LaYMo2O8 [I-4, #82] | r2SCAN+U | density 5.70 g/cm³
La2NiPt3P4 [P-4m2] | r²SCAN | density 9.91 g/cm³
Co4Ir [Imma, #74] | r²SCAN | density 12.2 g/cm³
Sr2Au4SnSi3 [P-4m2, #115] | r²SCAN | density 9.13 g/cm³